First-principles data

At the HSE06 hybrid DFT level, rhombohedral In3Se in R-3m, no. 166 shows a DOS near E_F (about ±0.2 eV) of 0.320 states/eV per atom and a Fermi-surface average of v_F of 10.25 10⁵ m/s.

At the HSE06 hybrid DFT level, monoclinic AlCu in P2_1/m, no. 11 shows a DOS near E_F (about ±0.2 eV) of 0.217 states/eV per atom and a Fermi-surface average of v_F of 11.69 10⁵ m/s.